Computed values

compound & symmetry & case & functional & remark & result \\
\hline
a-InGaZnO (In:Ga:Zn = 2:1:2) & - & Zn atom (bonded to 4 O; 2.92 Å from the defect) at an O vacancy (charge 0; the missing O was bonded to 2 In and 1 Zn; nearest metals In at 1.7 Å, In at 1.9 Å, Zn at 2.0 Å, Zn at 2.9 Å and Ga at 3.6 Å) & r2SCAN & not checked against measurements; a learned potential made the glass; with the core hole its sign may differ & initial-state Zn 1s core-level binding energy shift relative to the Zn average in the defect-free film 0.13 eV; ΔE_B(Zn 1s, initial state) with respect to the same site in the defect-free cell 0.14 eV \\
Mo(CO)5(PH3)⁻(g, loosely bound complex) → Mo(CO)4(PH3)⁻(g) + CO(g) & - & - & ωB97M-V//ωB97X-D3(BJ) & not checked against measurements & 0 K dissociation energy 0.69 eV \\
the reaction Al(N(CH3)2)(CH3O)* → Al(N(CH3)2)* + CH3O* on Al-terminated D023-ZrAl3(110) & - & - & rev-vdW-DF2 & this method puts whole depositions too far uphill & reaction energy at infinite separation of the adsorbed species 0.13 eV \\
bixbyite indium oxide & Ia-3 & silver atom occupying an indium lattice site, indium site having 6 oxygen neighbours, mean distance 2.19 Å, excess of spin-up over spin-down worth 0 μB at charge 0 and 1 μB at charge -1 & DD-r2SCAN & - & mass-weighted displacement ΔQ between charge states 0 and -1 2.03 amu^½ Å; maximum displacement of any atom between the q = 0 and q = -1 geometries 0.20 angstrom \\
Cr at the coincidence interface of Ru(0001) with O-terminated α-quartz SiO2(0001) & - & one solute atom per 0.82 nm², matched at 13:4 surface cells, rotated by 13.9°, SiO2 strained by -0.9% and -0.9% & RPBE & not checked against measurements; an idealized interface, with no sites tried inside the SiO2 & segregation energy at the preferred site with respect to the substitutional position in bulk Ru (negative = exothermic) -1.01 eV \\
bulk Si (Fd-3m) containing Mn_Si defects at a site fraction of 1.56% (7.7×10²⁰ cm⁻³) & - & neutral dopants in a periodic supercell, lattice constants fixed at the undoped r2SCAN values, -43m site symmetry, without SOC & LAK on r2SCAN geometries & not checked against measurements & dopant-induced CB edge shift (host-core reference) 0.044 eV; fraction of spectral weight preserved at the conduction band edge 86 %; fraction of the conduction band edge state on manganese 12 %; exchange splitting of the conduction band minimum (minority minus majority spin) -0.110 eV \\
gaseous CrCl4 & - & name: chromium tetrachloride & binary-encounter-Bethe (BEB) theory on Hartree-Fock orbitals with an ωB97M-V threshold & not checked against measurements; its ionization threshold is unsure & Maxwellian EII rate coefficient at kT_e = 2 eV 1.7e-16 m³/s; Maxwellian EII rate coefficient at kT_e = 3 eV 1.9e-15 m³/s; Maxwellian EII rate coefficient at kT_e = 5 eV 1.5e-14 m³/s \\
H interstitial near the SiO2–Si(111) interface & - & z = 0.1 Å into a-SiO2 (z = 0 at interface 1), nearest bonded atoms 2 Si at q = +1 and 1 Si at q = -1 & TASK & one site in one model; the same calculation in HSE06 missed its lab check & effective correlation energy U (negative for negative-U behavior), charge state 0 0.04 eV \\
clean copper (111) surface & - & ordered monolayer of the alcohol C10H5F17O (R-OH → RO* + ½ H2, R = 1H,1H,2H,2H-perfluorodecyl), packing density 3.64 molecules/nm², 2 per supercell & rev-vdW-DF2 & this kind of calculation missed its lab check; such changes were mostly too negative & change in work function after coating (Δφ) 0.73 eV \\
aqueous conversion of [V(C2H4O2)(OH)(H2O)4]²⁺ (octahedral, triplet, ligand bound by 1 carboxyl O, protonated at carboxyl O) to [V(C2H3O2)(H2O)5]²⁺ (octahedral, triplet, ligand bound by 1 carboxyl O) & - & balanced by liquid water; ligand, in any protonation state: acetate & PBE0-D3(BJ)/SMD//B3LYP-D4 with no outer waters & not checked against measurements & ΔG°(25 °C) 6.1 kJ mol⁻¹ \\
bare Ta(110) surface & - & C atom (in C6H18HfN3; bonded to 3 H and N; C-N 1.44 Å) of the adsorbed product of the step Hf(NMe2)4 → Hf(NMe2)3* + NMe2*, surface coverage 0.81 nm⁻² & r2SCAN on r2SCAN+rVV10 geometries & the product may have lower forms; the hole is probably overscreened in this small cell; a charge-transfer final state, so the main line may lie higher & atoms-in-molecules (AIM) charge on C with the core vacancy present and its charge counted -0.77 e; change in adsorbate Bader electron population from the ground state to the core-hole state (overestimates electron transfer) 0.69 \\
Ru(0001), with a quarter layer of O in hcp hollows (2×2) & - & band of the antisymmetric Ru-O stretch of O bonded to Hf and three Ru (2 modes per cell) at the reacting site after the step Hf(NMe2)4 → Hf(NMe2)3* + NMe2*, in-plane cell area of 1.0 nm² & PBEsol & the product may have lower forms & average length of the stretching bonds 2.081 angstrom \\
Si vacancy–H complex near the Si4O5N2/Si(001) interface & - & at a depth of 1.0 Å in the Si from interface 1 & HISS & one site in one model; one charge is only metastable; the passivant doesn't stay bonded at the defect; the defect moves or rebonds away from this site; the same calculation in HSE06 missed its lab check & +2/+1 CTL with respect to the VBM of Si -1.51 eV \\
a-In-Zn-O (cation ratio In:Zn = 2:1) & - & mean spectrum of 8 random O atoms, non-defective cell, melt-quench realization 4, spectrum broadened by 1 eV, photon energies calibrated using the experimental ZnO peak & LAK with a full core hole on r2SCAN geometries & such values missed their lab check; a learned potential made the glass & onset energy of the oxygen K-edge NEXAFS spectrum at the 0.25 Mb level 531.51 eV; O K-edge XAS centroid (528–548 eV) 538.26 eV; location of the 1st of 2 maxima in the O K-edge absorption cross-section 533.4 eV; hν at the 2nd of 2 O K-edge absorption maxima 537.9 eV \\
β-Si3N4(0001) (NH2: 6.0/nm², NH: 6.0/nm²) & - & reaction N-H* + TiCp(NMe2)3 → N-Ti(C5H5)(NMe2)2* + HNMe2 (first ligand exchange), in-plane supercell area of 1.50 nm² & transition-state theory on HSE06-D3(BJ)//r2SCAN+rVV10 with a ωB97M-V cluster correction & r2SCAN+rVV10 missed its lab check on barriers & log10(k/s⁻¹) from the adsorbed state at 100 °C -8.9; log10(k/s⁻¹) from the adsorbed state at 200 °C -4.5; log10(k/s⁻¹) from the adsorbed state at 300 °C -1.6; log10(k/s⁻¹) from the adsorbed state at 400 °C 0.4 \\
aqueous conversion of [La(C2H4NO2)(OH)(H2O)7]⁺ (tricapped trigonal prismatic, singlet, ligand bound by 1 carboxyl O) to [La(C2H4NO2)(OH)(H2O)3]⁺ (octahedral, singlet, ligand bound by 1 amine N and 1 carboxyl O) & - & balanced by liquid water; ligand, in any protonation state: glycinate & ωB97M-V/SMD//B3LYP-D4 with no outer waters & not checked against measurements & ΔG°(25 °C) -12.0 kJ mol⁻¹ \\